First-principles data

Mg2Cd2ZnS3Se2 (Cm); sX-LDA (remark: doubtful: it includes the strain energy of another functional's geometry); energy of mixing from Cd4ZnS3Se2 and Mg4ZnS3Se2 in the Cm structure 1.676 meV/atom